Calculated properties

clean Rh(111), surface Rh atom (bonded to H and 9 Rh; level with the adsorbate-free surface's top heavy atom; one of 6 alike) beside reacted SiH3(NiPr2) (split into C6H14NSi (on Rh) and 3 × H (on Rh)), coverage 1.01 per nm²
functional: r2SCAN ΔSCF on r2SCAN+rVV10 geometries
remark: its lab check passed, but had no case like this; other products may be lower
Fermi-referenced Rh 3d5/2 XPS binding energy calibrated to a single measured peak: 306.83 eV
ΔEB(Rh 3d5/2) relative to the substrate line: -0.39 eV
initial-state Rh 3d5/2 chemical shift referenced to the substrate signal: -0.44 eV
relaxation contribution to the Rh 3d5/2 chemical shift with respect to the substrate peak: 0.05 eV